First-principles data

shorted capacitor of polar (Pca21) Hf0.5Zr0.5O2 (001) on Ti-ended TiN(111) and under Nb-ended NbN(111), 8 cation planes thick, ordered alloy, rock-salt TiN and rock-salt NbN strained to fit the film, abrupt single-domain model, polarization counted from cubic fluorite, polarized toward the top interface by RPBE on r2SCAN+rVV10 geometries (remark: the same calculation in HSE06 missed its lab check; an electrode reconstructed; a band edge may be pinned at the Fermi level; electrons in the film probably pin an interface's barrier) -> electron barrier height for polarization directed away from the interface 0.75 eV, n-type SBH (polarization into the interface) 0.29 eV, hole Schottky barrier height with polarization pointing away from the interface 3.39 eV, hole Schottky barrier height with polarization pointing toward the interface 3.85 eV
single substitutional Ga impurity in the surface plane of Ti(0001) by BEEF-vdW on rescaled rev-vdW-DF2 geometries (remark: the same calculation in rev-vdW-DF2 missed its lab check on pure metals; magnetic, but relaxed without spin; not fully relaxed) -> formation energy of substitutional Ga at the Ti site relative to GaH₃(g) − 3/2 H₂(g) and Ti(s) -2.99 eV, segregation energy relative to the equivalent site 4.5 Å below the surface (negative if this site is favored) -0.53 eV
zb-AlN:Fe with Fe on 16.7% of cation sites, zero pressure, one Al₄₀Fe₈N₄₈ SQS by r2SCAN+rVV10 (remark: an electronic state is unsure) -> ECN of Al 4.0, average first-shell bond length of Al 1.891 Å, ECN of Fe 4.0, average first-shell bond length of Fe 1.963 Å, ECN of N 4.0, average first-shell bond length of N 1.901 Å
amorphous In-Ga-Zn oxide (In:Ga:Zn = 1:3:6), O atom (bonded to 1 Ga and 3 Zn; 2.93 Å from the defect) at an O vacancy with one H 3.7 Å away (charge -1; as H on metal; the missing O was bonded to 1 Ga and 3 Zn; the metals nearest to the vacant site are Ga at 1.3 Å, Ga at 1.7 Å, Zn at 2.3 Å, Zn at 3.3 Å and Zn at 3.4 Å) by r2SCAN meta-GGA (remark: such values missed their lab check; a learned potential made the glass; metals trap two of the electrons, and in HSE06 such forms are almost never as stable as charge +1) -> ¹⁷O quadrupole coupling constant (C_Q) -2.56 MHz, η (EFG) 0.47
single gold adatom supported on monolayer PtSe₂ in the 1T phase by r2SCAN+rVV10 (remark: this method missed its lab check on metal adatoms; may depend on the cell and k-mesh) -> energy of adsorption from the free atom (negative for stable adsorption) -1.552 eV
non-crystalline In-Zn oxide of metal composition In:Zn = 2:1, In atom (neighbours O at 2.04, 2.15, 2.16, 2.21 and 2.24 Å; nearest metal Zn at 3.15 Å; 2.49 Å from the defect) at an O vacancy (charge +2; the missing O was bonded to 3 In and 1 Zn; nearest metals Zn at 2.0 Å, In at 2.4 Å, In at 2.5 Å, In at 2.6 Å and In at 3.3 Å) by LAK on r2SCAN geometries (remark: such values missed their lab check, which had only other elements; a learned potential made the glass) -> C_Q(¹¹⁵In) -169 MHz, η (EFG) 0.34
polar orthorhombic Hf₀.₅Zr₀.₅O₂ (space group 29) with cation-site Sr at 3.12% and compensating O vacancies on 1.56% of the O sublattice, film constrained in plane to the (111) net of the polar phase, biaxially strained by 0%, own lowest-energy orientation, alloy modeled by one Zr₁₆Hf₁₅SrO₆₃ SQS by r2SCAN+rVV10 (remark: not checked against measurements) -> pseudocubic short-axis length 5.048 Å, intermediate-length cell edge in the pseudocubic setting 5.086 Å, longest pseudocubic lattice constant 5.260 Å
non-crystalline Ga-Zn oxide of metal composition Ga:Zn = 2:1, Zn atom (bonded to 4 O; 2.49 Å from the defect) at interstitial H (charge -1; as a hydroxyl; nearest metals Ga at 2.4 Å, Zn at 2.5 Å, Ga at 2.7 Å, Zn at 2.8 Å and Ga at 2.9 Å) by r2SCAN meta-GGA (remark: not checked against measurements; a learned potential made the glass; metals trap two of the electrons; includes a lasting rearrangement of the glass; without the cell's charged background, about 0.2 eV higher per unit of positive charge; with the core hole its sign may differ) -> initial-state Zn 1s binding energy relative to the average for zinc in the defect-free film -0.15 eV, change in the atom's initial-state Zn 1s binding energy on introducing the defect 0.45 eV
Ni₂Al₃ (space group P3̄m1), vacancy-mediated migration of iridium, Ni sublattice, paired with V_Ni, rich limits at the elemental references or the onset of spontaneous vacancy formation, other compounds not considered by r2SCAN meta-GGA (remark: this method missed its lab check; diffusion in real samples may be far faster) -> diffusion activation energy at the equilibrium vacancy concentration under Ni-rich conditions 5.19 eV, diffusion activation energy at the equilibrium vacancy concentration under Al-rich conditions 3.59 eV
in-plane Cl diffusion at the Rh(111)/TiN(111) coincidence interface (N-terminated TiN), surface cell ratio 16:13, misorientation 13.9°, ε1 = -0.4% and ε2 = -0.4% in TiN by RPBE (remark: the same calculation in r2SCAN missed its lab check; an idealized interface) -> migration energy of the Cl–vacancy pair on Rh sites along [1̄01] 1.67 eV, migration energy of the Cl–vacancy pair on Rh sites along [12̄1] 1.67 eV
amorphous Al2O3 with 7.2 F per nm², ligand transfer F* + HI → I* + HF, which hands I to a top Al atom (originally bonded to 2 O and 2 F), 1.11 nm² cell by r2SCAN+rVV10 (remark: one patch of a glass that a learned potential made; the surface is metastable, as it has a lower form) -> r(I-Al) at the TS, bond formed 2.84 Å, r(H-F) at the TS, bond formed 1.29 Å, r(H-I) at the TS, bond broken 1.80 Å, r(F-Al) at the TS, bond broken 1.78 Å, ν_imag of the transition state (lower bound) 403 cm-1
low quartz (silica), complex formed by a copper interstitial defect and substitutional hafnium on the silicon site (Cuᵢ–Hf(Si)), charge 0, spin 1/2, about C1 symmetry, nucleus: Hf with 4 O at 1.93 to 1.98 Å and 1 Cu at 2.61 Å, part of the defect, 2.61 Å from the atom with the most spin by HSE06 hybrid DFT (remark: this charge is never the stable one) -> net unpaired spin inside the atomic Voronoi polyhedron 0.195 electrons, l = 0 projected spin population in the atom's PAW sphere 0.007 electrons, l = 1 component of the spin population in the atom's PAW sphere 0.007 electrons, d contribution to the site's PAW-sphere spin magnetisation 0.119 electrons
zinc telluride (space group F4̄3m), complex formed by a hydrogen interstitial defect and a hydrogen interstitial defect (Hᵢ–Hᵢ), charge 0, nearly D2d symmetry, local vibrational mode: the highest of 4, mainly a stretch of H-H by r2SCAN meta-GGA -> mode kinetic energy fraction on one of the two defect H atoms 0.50, fractional contribution to the mode's kinetic energy from the defect's other hydrogen atom 0.50, displacement angle θ relative to ⟨100⟩ (other H of the two in the defect) 4 °
Pca2_1 Hf₀.₅Zr₀.₅O₂(001) ferroelectric capacitor with Si-terminated CoSi₂(001) electrodes under short-circuit boundary conditions, 8 cation planes thick, ordered alloy, fluorite-type CoSi2 strained to fit the film, abrupt single-domain model, polarization counted from cubic fluorite, with 1/2 O removed for each outermost cation at its top interface, polarized away from the top interface by PBEsol with a finer k-mesh on r2SCAN+rVV10 geometries (remark: the same calculation in HSE06 missed its lab check; the electrode is strained by up to 5.1%) -> electron barrier height for polarization directed away from the interface 1.49 eV, n-type SBH (polarization into the interface) 1.38 eV, hole Schottky barrier height with polarization pointing away from the interface 2.55 eV, hole Schottky barrier height with polarization pointing toward the interface 2.65 eV
wurtzite GaN (space group P63mc), F on N's site next to Mn on Ga's site, net spin 4 μB at charge 0 and 5 μB at charge -1 by HISS (remark: one charge is never the lowest (negative U); may be a broken-symmetry spin state; it has rearranged away from the named sites; this method missed its lab check) -> transition level ε(0/1-) measured from the VBM 3.43 eV, transition level ε(0/1-) measured down from the CBM 0.62 eV
formation of cyclo[C(O)CCH₂CHCHCCHCH]* and H* from cyclo[C(O)CCH₂CHCHCHCHCH]* on the Rh(100) facet by harmonic transition-state theory on RPBE//rev-vdW-DF2 -> lg(k_fwd/s⁻¹) at 200 °C 8.1, lg(k_fwd/s⁻¹) at 300 °C 9.0, lg(k_fwd/s⁻¹) at 400 °C 9.6, log10 of the reverse reaction rate per site in s⁻¹ at unit coverages and 300 °C 6.9